GFN1-xTB (tight binding) gives In$_3$P$_2$As [#21] a Hill shear modulus of 21.25 GPa, a Hill-averaged Young's modulus of 57.25 GPa, a max. Γ phonon freq. (computed cell) of 337.3 cm⁻¹, a polycrystalline Poisson's ratio ν (Hill average) of 0.347, a Vickers hardness H$_V$ from an empirical formula of 3.209 GPa and a polycrystalline longitudinal sound velocity of 4.291 km/s.